DFT (PBEsol) gives MgLa2Si2 (space group P4/mbm, tetragonal) a density ρ of 4.86 g/cc and an electronic density of states at the Fermi level N(EF) of 0.45 per eV per atom. DFT (r2SCAN) predicts that β1-trinickel silicide has a density ρ of 8.15 g/cc, a cohesive energy of 5.09 eV atom⁻¹ and an electronic density of states at the Fermi level N(EF) of 0.51 per eV per atom. In experiments on Ni3Si (Pm-3m), the density is 7.91 g/cm³ (X-ray). r²SCAN+U predicts that Co3Cs5O8 (space group C2, monoclinic) has a density ρ of 4.70 g/cc and an energy above the lowest-energy combination of other phases of 90 meV atom⁻¹. DFT (PBE) predicts that chromium mononitride (CrN) (space group P6_3/mmc, hexagonal) has a density ρ of 6.69 g/cc, an energy above the lowest-energy combination of other phases of 7 meV atom⁻¹, a cohesive energy of 5.21 eV atom⁻¹ and an electronic density of states at the Fermi level N(EF) of 0.60 per eV per atom. In the lab, CrN (NaCl type, Fm-3m) shows a density of 6.1 g/cm³ (X-ray density, X-ray powder diffraction) and a cohesive energy of 5.14 eV per atom. DFT (r2SCAN) predicts that La2H5 (space group I4_1/amd, tetragonal) has a density ρ of 5.30 g/cc, an energy above the lowest-energy combination of other phases of -7 meV atom⁻¹, a cohesive energy of 3.51 eV atom⁻¹ and an electronic density of states at the Fermi level N(EF) of 0.17 per eV per atom. rev-vdW-DF2 predicts that BC3 (space group R-3m, rhombohedral) has a density ρ of 1.93 g/cc and an electronic density of states at the Fermi level N(EF) of 0.06 per eV per atom. r²SCAN+rVV10 gives FeO(OH)·2H2O (space group P2_1, monoclinic) a density ρ of 2.50 g/cc and a cohesive energy of 3.98 eV atom⁻¹. hybrid DFT (HSE06) gives Mn2EuKO6 (space group P4/mmm, tetragonal) a density ρ of 6.23 g/cc.